First-principles data

BaRh₂In₅ (No. 71) / r²SCAN / magnetic moment: 0.0 μB per atom
Nb4O5 (P42/nmc) / r²SCAN / bulk modulus: 247 GPa
VO (Pmmn), (101) surface / r²SCAN / ionization energy: 2.0 eV
KInSb₄ (No. 62), (001)-oriented surface / r2SCAN+rVV10 (remark: may be polar) / surface energy: 0.5 J/m²
Tc3Fe2Si3 (P63/mcm) / r²SCAN / density: 8.24 g/cm³ / energy above competing phases: -64 meV/atom / cohesive energy: 5.72 eV/atom / states at Fermi level: 0.52 per eV per atom
MgZr(BO₃)₂ (No. 148) / HSE06 / calculated band gap: 6.1 eV
Y2Ir3Si5 (Ibam), (010) surface / LDA / surface energy: 1.7 J/m²
Mg4SiS6 (Cc) / r²SCAN / shear modulus: 21 GPa / Young's modulus: 54 GPa